Task: estimate the DFT-r2SCAN result for Si substituting for N (site 1 of 3) in Ba5CrN5 (C2/m) (1 in 20).
Answer: lattice parameter a 10.60 Å, cell parameter along the b axis 11.81 Å, unit cell dimension c 9.714 Å, ⟨d⟩ from the doped site to its 6 NNs 3.092 Å and relative change in mean atomic volume 4.445 %

Task: estimate the vdW-DF3-opt1 result for a neutral missing tin atom (site 2 of 8) in Sn8Si7C (P1, triclinic) (cell size N_atoms = 32).
Answer: electronic DOS in a window of about ±0.4 eV centered on the Fermi energy 0.255 states/eV per atom